- bare a-Al2O3, surface Al atom (bonded to 3 O, and to S of the adsorbate; level with the adsorbate-free surface's top heavy atom) beside reacted H2S (split into SH (on Al) and H (on O)), areal coverage of 0.90 per square nanometer: r2SCAN ΔSCF on r2SCAN+rVV10 geometries (remark: its lab check passed, but had no case like this; one small patch, and a learned potential made the glass; other products may be lower) binding energy offset of the aluminum 2p3/2 photoemission peak from the substrate's own peak -0.43 eV, Al 2p3/2 initial-state shift vs. the substrate line -0.57 eV, final-state (screening) contribution to the Al 2p3/2 binding energy shift from the substrate line 0.14 eV